DFT results

Q: What does RPBE on r2SCAN+rVV10 geometries give for one Mo atom on an ideal, vacancy-free GaS ML membrane (freestanding) (remark: the same calculation in r2SCAN+rVV10 missed its lab check)?
A: The adsorption energy at the most stable site, relative to the isolated atom (positive = bound) is 2.33 eV.

Q: What does HSE06+rVV10 on r2SCAN+rVV10 geometries give for single manganese atom on free-standing graphene with a C monovacancy under a 6% biaxial tensile strain (remark: the same calculation in r2SCAN+rVV10 missed its lab check)?
A: The adsorption energy at the most stable site, relative to the isolated atom (positive = bound) is 6.03 eV, the transition-state energy relative to the isolated atom, for passage through the sheet is -5.22 eV, the energy at the most stable site relative to an adatom on the pristine sheet is -5.49 eV and the relative energy of the pass-through transition state (zero: adatom on pristine sheet) is -4.68 eV.